| Compound | Symmetry | System | Functional | Result |
|---|---|---|---|---|
| MoAu4 | C2/m | +2% biaxial strain parallel to (010) | PET-OMat-S (machine-learned potential) | ΔE vs. the undeformed cell 3.203 meV per atom; mean in-plane stress (negative in compression) 1.390 GPa |
| Hg2Zn5Se7 | I-4m2 | - | HSE12s+SOC | calculated bandgap energy 1.2 eV |
| Ti2TaC | P63/mmc | - | PBEsol | DOS within ~0.2 eV of EF 0.922 states/eV per atom |
| HfNbGe2 | P-6m2 | 5 GPa | r²SCAN | volume 18 Å3/atom |